Calculated properties

Formula  System  Theory  Remark  Isotropic ¹⁷O hyperfine coupling [MHz]  Principal ¹⁷O hyperfine value (smallest in size) [MHz]  Principal ¹⁷O hyperfine value (middle in size) [MHz]  Principal ¹⁷O hyperfine value (largest in size) [MHz]
a-InGaZnO4 at a low density of 5.24 g/cm³  O atom (neighbours Ga at 1.86 Å (which has 4 O), Ga at 1.91 Å (4 O), In at 2.30 Å (5 O); 3.17 Å from the defect) at an O vacancy (charge +1; the missing O was bonded to 1 In and 2 Zn; nearest metals Zn at 2.1 Å, Zn at 2.2 Å, In at 2.2 Å, Zn at 3.5 Å and In at 5.0 Å)  HSE06 on r2SCAN geometries  not checked against measurements; a learned potential made the glass; this form is never the stable one in HSE06  -54.0  -47.3  -47.5  -67.2